First-principles data

rev-vdW-DF2 run on W2SSe3 in P-3m1, P-3m1 order with 20% unlike pairs finished: average volume per atom = 20 Å^3/atom
DFT (LDA) run on WS2 in P6_3/mmc, +3% biaxial strain in the (0001) plane, other dimensions held finished: E(ε) − E(0) = 28.39 meV atom⁻¹, average in-plane stress (σxx + σyy)/2 (tensile > 0) = 8.568 GPa
DFT-PBE run on rock-salt CuCl finished: calculated band gap = 0.5 eV [experiment: CuCl (γ): band gap = 3.4 eV (direct)]
DFT-PBEsol run on MgZnGe2O6 in R3 finished: minimum optical phonon frequency ω_min at the Γ point (imaginary modes negative) = 133.2 cm-1, mean high-frequency relative permittivity = 4.001, polarization-averaged long-wavelength refractive index = 2.000, birefringence Δn (ne − no) = -0.064
DFT-PBE run on GeSi2N4 in Pm, +1% biaxial strain in the (001) plane finished: direction-averaged hole mass mh (harmonic mean) = 1.167 m0, average in-plane stress (σxx + σyy)/2 (tensile > 0) = 3.917 GPa
DFT-PBEsol run on HfTiVN3 in P-3m1 finished: average DOS within approximately ±0.4 eV of the Fermi level = 0.534 states/eV per atom
GFN1-xTB (tight binding) run on B2NP in P3m1 (remark: without LO-TO splitting) finished: highest Γ-point phonon frequency = 881 cm-1
PBE+D3(BJ) run on WMoSe2Te2 in P-6m2 finished: direction-averaged hole mass mh (harmonic mean) = 0.593 m0, Hill-averaged shear modulus GH = 43.18 GPa, E_VRH = 102.2 GPa, c11 = 167.3 GPa, c12 = 32.15 GPa